Within rev-vdW-DF2, adsorbed CHC on CoSi(100) (mixed Co/Si termination, 16.2 Si/nm² preadsorbed) (1.17 nm² cell) (remark: this method missed its lab check on clean surfaces; the surface itself rearranges; the layer rearranges into a lower form than its reference; the layer is metastable) is found to have a formation energy (against CH4(g) and H2(g)) of 2.23 eV and a change in adsorption energy from the clean surface (positive if weaker) of -1.03 eV. Within RPBE//rev-vdW-DF2, SiN(C(CH3)(NCH3))(CH3) on Ni/Si-terminated NiSi(111) (remark: the same calculation in rev-vdW-DF2 missed its lab check) is found to have a formation energy (against CH4(g), NH3(g), SiH4(g) and H2(g)) of 4.11 eV. Within DD-PBE0, an interstitial H2 molecule in amorphous In-Ga-Zn oxide (In:Ga:Zn = 5:1:6) (mean over sites beside voids, Fermi level at the conduction band minimum, against H2 gas) (remark: a learned potential made the glass; not checked against measurements) is found to have a formation energy (charge 0, where H2 stays whole) of 0.26 eV. Within rev-vdW-DF2, COOH adsorbed on Co/Si-terminated CoSi2(110) (remark: this method missed its lab check) is found to have a formation energy (against H2O(g), CH4(g) and H2(g)) of 1.12 eV. SiIOH adsorbate on the silicon-terminated (112) face of tetragonal-phase MoSi2 was studied in optB88-vdW//rev-vdW-DF2 (remark: the same calculation in rev-vdW-DF2 missed its lab check), where its formation energy (against H2O(g), SiH4(g), HI(g) and H2(g)) equals -2.34 eV. Within rev-vdW-DF2, B adatom on Al/Ni-terminated NiAl(110) (remark: this method missed its lab check) is found to have a formation energy (against BH3(g) and H2(g)) of -0.37 eV. Within DFT-r2SCAN, interstitial O2 in an amorphous In–Ga–Zn oxide with atomic ratio In:Ga:Zn = 1:1:4 (at a site beside a void where it rests at charge 0 as a triplet O2 molecule, with O bonded to no metal, and O bonded to no metal, Fermi level at the conduction band minimum, against O2 gas) (remark: a learned potential made the glass; not checked against measurements, and a related check on crystals missed; without dispersion; one site in one model) is found to have a formation energy (charge 0) of 0.08 eV and a formation energy (charge -1) of -0.46 eV. nitrogen substituting for oxygen in amorphous indium gallium zinc oxide (In:Ga:Zn = 1:1:2) (at an O site originally bonded to Zn at 1.94 Å, Zn at 2.00 Å, In at 2.12 Å, Ga at 2.14 Å, Fermi level at the conduction band minimum, against ½N2 and ½O2) was studied in DFT-HSE06 (remark: a learned potential made the glass; not checked against measurements, and a related check on crystals missed; a single hole may be bound too weakly; one site in one model), where its formation energy (charge 0) equals 4.72 eV. Within optB88-vdW//rev-vdW-DF2, CHCN/Mo(110) (remark: the same calculation in rev-vdW-DF2 missed its lab check) is found to have a formation energy (against CH4(g), NH3(g) and H2(g)) of 1.62 eV. Within DD-PBE0, F on O's site in amorphous Ga-Zn oxide (Ga:Zn = 1:1) (at an O site originally bonded to Ga at 1.92 Å, Ga at 1.96 Å, Zn at 2.00 Å, Zn at 2.21 Å, Fermi level at the conduction band minimum, against ½F2 and ½O2) (remark: a learned potential made the glass; not checked against measurements; one site in one model; the ion has left its site, so it's more like an interstitial near a neutral vacancy) is found to have a formation energy (charge -1) of 0.24 eV. Within HISS, H_i near the SiO2/Si0.75Ge0.25(001) interface, Si0.75Ge0.25 strained to Si (0.9 Å into the Si0.75Ge0.25 from interface 2, bonded to 2 Si at charge +1, bonded to 1 Si at charge -1, Fermi level at the VBM of Si0.75Ge0.25, against H2 molecules) (remark: one site in one model; not checked against measurements) is found to have a formation energy (charge +1) of 0.58 eV, a formation energy (charge 0) of 1.56 eV and a formation energy (charge -1) of 2.23 eV. Within DFT-r2SCAN, amorphous indium gallium zinc oxide (In:Ga:Zn = 10:1:1 in atomic ratio) with interstitial oxygen (at a site where it rests at charge 0 as a peroxide ion, with O bonded to Ga at 1.87 Å, In at 2.24 Å, and O bonded to In at 2.21 Å, In at 2.30 Å, Fermi level at the conduction band minimum, against ½O2) (remark: a learned potential made the glass; not checked against measurements, and a related check on crystals missed; a single hole may be bound too weakly; one site in one model) is found to have a formation energy (charge -1) of 1.12 eV.